Formula	System	Functional	Remark	Result
CH4 on clean tetragonal SrTiO3(001) with an outermost SrO layer	not dissociated, surface concentration 0.83E14 cm-2	r2SCAN+rVV10	the real surface's reconstruction is left out	adsorption energy E_ads (negative = exothermic) -0.24 eV
Co(acac)3 adsorbed on Co/Si-terminated CoSi(100) precovered with 14.1 Si per nm²	1.56 nm² cell, acac: acetylacetonate	RPBE//rev-vdW-DF2	the same calculation in rev-vdW-DF2 missed its lab check on clean surfaces; the surface itself rearranges	E_ads (negative if bound) 1.86 eV; coverage-induced change in adsorption energy from the clean surface (positive if weaker) 1.07 eV
CH3C(CH2)NH2(ads) on CoSi2(110) with Co/Si termination	-	r2SCAN+rVV10//rev-vdW-DF2	the same calculation in rev-vdW-DF2 missed its lab check	E_ads (negative if bound) -1.90 eV; reaction energy to form it from the gases CH4, NH3 and H2 1.75 eV
CH3 on Al/Ni-terminated NiAl(110) with preadsorbed Cp (3.7 nm⁻²)	surface cell area 1.64 nm²	RPBE//rev-vdW-DF2	the same calculation in rev-vdW-DF2 missed its lab check on clean surfaces	E_ads (negative if bound) -1.01 eV
AlEt3 adsorbed on bare β-Si3N4(0001)	not dissociated, surface concentration 0.67E14 cm-2	r2SCAN+rVV10	not checked against measurements; counts from the monomer, though the vapour can be largely dimers; the surface is metastable, as it has a lower form; at best metastable, as a reacted form is lower in r2SCAN+rVV10	adsorption energy E_ads (negative = exothermic) -4.34 eV
HI on the Ru(0001) surface at a hexafluoroacetylacetonate precoverage of 1.3 nm⁻²	1.59 nm² cell, hfac: hexafluoroacetylacetonate	optB88-vdW//rev-vdW-DF2	the same calculation in rev-vdW-DF2 missed its lab check on clean surfaces	E_ads (negative if bound) -1.01 eV
H2 adsorbed on Si-terminated NiSi2(111) precovered with 9.5 Cl per nm²	1.15 nm² cell	r2SCAN+rVV10//rev-vdW-DF2	the same calculation in rev-vdW-DF2 missed its lab check on clean surfaces; the surface itself rearranges	E_ads (negative if bound) -0.04 eV; coverage-induced change in adsorption energy from the clean surface (positive if weaker) 0.00 eV
ZrCp(NMe2)3 adsorbed on aminated monoclinic HfO2(001), with 3.8 bridging NH2 and 3.8 bridging OH per nm²	coverage 0.95 per nm², intact	RPBE-D3//r2SCAN+rVV10	not checked against measurements; the surface is metastable, as it has a lower form	adsorption energy E_ads (negative = exothermic) -1.15 eV
Zn adatom on Rh(111) precovered with 15.9 Zn atoms per nm²	surface cell area 1.57 nm²	r2SCAN+rVV10//rev-vdW-DF2	the same calculation in rev-vdW-DF2 missed its lab check on clean surfaces; the slab's lower magnetic state isn't used	E_ads (negative if bound) -0.76 eV
SiMe4 adsorbed on fluorinated anatase TiO2(101), with 5.2 terminal F and 5.2 bridging F per nm²	coverage 0.86 per nm², intact	rev-vdW-DF2//r2SCAN+rVV10	not checked against measurements	adsorption energy E_ads (negative = exothermic) -0.29 eV
Al(CH3CH(CH2)CH3)2(dmap) adsorbed on Al/Cu-terminated η2-CuAl(001) (axes b < c < a)	dmap: 1-dimethylamino-2-propoxide	optB88-vdW//rev-vdW-DF2	the same calculation in rev-vdW-DF2 missed its lab check	E_ads (negative if bound) -2.50 eV; formation energy w.r.t. Al(s) + CH4(g) + H2O(g) + NH3(g) + H2(g) 5.23 eV
SiH2Cl2 on AlN(10-10) with each top-layer Al capped by one F and each top-layer N by one H	not dissociated, surface concentration 1.08E14 cm-2	rev-vdW-DF2//r2SCAN+rVV10	not checked against measurements; at best metastable, as a reacted form is lower in r2SCAN+rVV10	adsorption energy E_ads (negative = exothermic) -0.41 eV
Cu-precovered (5.5 nm⁻²), Al-terminated θ-CuAl2(001) with adsorbed CuCl	surface cell area 1.46 nm²	rev-vdW-DF2	this method missed its lab check on clean surfaces; an adsorbed state may be short-lived; the layer has a lower arrangement that the search missed	E_ads (negative if bound) -3.65 eV
Sn(NMe2)4 adsorbed on GaN(0001), with NH2 on three in four of the top Ga atoms and NH3 on the rest	not dissociated, surface concentration 0.95E14 cm-2	rev-vdW-DF2//r2SCAN+rVV10	not checked against measurements; the slab has an unscreened polarization field	adsorption energy E_ads (negative = exothermic) -0.60 eV
TiBr4 on Al-terminated Al3Ti(110) with 17.1 H atoms per nm² preadsorbed	surface cell area 1.4 nm²	rev-vdW-DF2	this method missed its lab check on clean surfaces; the search may have missed a lower arrangement of the layer	E_ads (negative if bound) -1.32 eV
SiH3Cl adsorbed on Ni/Si-terminated NiSi(111) precovered with 8.6 CO per nm²	1.16 nm² cell	RPBE//rev-vdW-DF2	the same calculation in rev-vdW-DF2 missed its lab check on clean surfaces; the surface itself rearranges	E_ads (negative if bound) 0.39 eV; coverage-induced change in adsorption energy from the clean surface (positive if weaker) 0.21 eV
Br* on Si-terminated tetragonal WSi2(112) with additional Si preadsorbed at a coverage of 14.5 nm⁻²	surface cell area 1.24 nm²	rev-vdW-DF2	this method missed its lab check on clean surfaces; the search may have missed a lower arrangement of the layer	E_ads (negative if bound) -3.29 eV; coverage-induced change in adsorption energy from the clean surface (positive if weaker) 0.00 eV
F adsorbed as a single atom on RhAl(110) with Al/Rh termination and 5.9 Al(CH3) units per nm² preadsorbed	surface cell area 1.01 nm²	optB88-vdW//rev-vdW-DF2	the same calculation in rev-vdW-DF2 missed its lab check on clean surfaces; the surface itself rearranges	E_ads (negative if bound) -5.28 eV; coverage-induced change in adsorption energy from the clean surface (positive if weaker) -0.52 eV
HCHO adsorbed on Mo(110) precovered with 1.1 PhMe per nm²	1.75 nm² cell	RPBE//rev-vdW-DF2	the same calculation in rev-vdW-DF2 missed its lab check on clean surfaces	E_ads (negative if bound) -1.56 eV
SiH2Cl2 adsorbed on Ru/Si-terminated CsCl-type RuSi(110) precovered with 6.2 CO per nm²	surface cell area 0.97 nm²	rev-vdW-DF2	this method missed its lab check on clean surfaces	E_ads (negative if bound) -1.13 eV
AlH(CH3)2* on Al/Sc-terminated Al3Sc(111) precovered with 8.6 Cl*/nm²	surface cell area 1.16 nm²	optB88-vdW//rev-vdW-DF2	the same calculation in rev-vdW-DF2 missed its lab check on clean surfaces	E_ads (negative if bound) -1.37 eV
atomic F adsorbed on Si-terminated MnP-type RhSi(011) (axes b < a < c) precovered with 7.6 F per nm²	surface cell area 1.58 nm²	rev-vdW-DF2	this method missed its lab check on clean surfaces; the surface itself rearranges; the layer rearranges into a higher form than its reference, and a lower one may exist; an adsorbed state may be short-lived; the search may have missed a lower arrangement of the layer	E_ads (negative if bound) -4.97 eV; coverage-induced change in adsorption energy from the clean surface (positive if weaker) 0.52 eV
O2 on hydroxylated m-ZrO2(-111) (2.3 terminal OH, 2.3 bridging OH, 2.3 H2O per nm²)	not dissociated, surface concentration 0.75E14 cm-2	r2SCAN+rVV10	not checked against measurements	adsorption energy E_ads (negative = exothermic) -0.23 eV
acetylacetone (enol) adsorbed on fluorinated bixbyite Y2O3(111), with 9.3 F per nm²	not dissociated, surface concentration 0.52E14 cm-2	r2SCAN+rVV10	not checked against measurements; one of several forms of this termination; at best metastable, as a reacted form is lower in r2SCAN+rVV10	adsorption energy E_ads (negative = exothermic) -1.31 eV
SiH3Cl adsorbed on Si-terminated PtSi(011) (axes b < a < c) precovered with 4.4 PF3 per nm²	surface cell area 1.58 nm²	RPBE//rev-vdW-DF2	the same calculation in rev-vdW-DF2 missed its lab check on clean surfaces; the layer rearranges into a lower form than its reference; the search may have missed a lower arrangement of the layer	E_ads (negative if bound) 0.18 eV; coverage-induced change in adsorption energy from the clean surface (positive if weaker) -0.01 eV
SiHCl3 adsorbed on Si(111), with one Cl on each top Si atom	coverage 0.87 per nm², intact	HSE06-D3//r2SCAN+rVV10	not checked against measurements	adsorption energy E_ads (negative = exothermic) -0.36 eV
SiH(NMe2)3 adsorbed on fluorinated bixbyite In2O3(111), with 3.4 bridging F per nm²	not dissociated, surface concentration 0.56E14 cm-2	HSE06-D3//r2SCAN+rVV10	not checked against measurements; at best metastable, as a reacted form is lower in r2SCAN+rVV10; a bond of the surface opens	adsorption energy E_ads (negative = exothermic) -1.86 eV
GaEt3 adsorbed on 4H-SiC(0001), with one H on each top Si atom	not dissociated, surface concentration 1.02E14 cm-2	r2SCAN+rVV10	not checked against measurements	adsorption energy E_ads (negative = exothermic) -0.56 eV
Al(CH3)ClI adsorbed on Al-terminated D023-ZrAl3(110)	-	r2SCAN+rVV10//rev-vdW-DF2	the same calculation in rev-vdW-DF2 missed its lab check; some starts fell apart, so it may be short-lived	E_ads (negative if bound) -2.11 eV; formation energy w.r.t. Al(s) + CH4(g) + HCl(g) + HI(g) + H2(g) -3.54 eV
AlCpCl2 adsorbed on Al-terminated Ni2Al3(10-11)	-	rev-vdW-DF2	this method missed its lab check	E_ads (negative if bound) -2.46 eV; E_f (vs. Al(s), CH4(g), HCl(g), H2(g)) 1.19 eV
WCl5 adsorbed on Cl-terminated Ge(100)-(2×1) with one Cl per dimer atom	not dissociated, surface concentration 0.78E14 cm-2	RPBE-D3//r2SCAN+rVV10	not checked against measurements	adsorption energy E_ads (negative = exothermic) -0.21 eV
B2H6 adsorbed on bare Pd(111)	coverage 0.95 per nm², intact	RPBE	the same calculation in r2SCAN+rVV10 missed its lab check; at best metastable, as a reacted form is lower in r2SCAN+rVV10	adsorption energy E_ads (negative = exothermic) 0.10 eV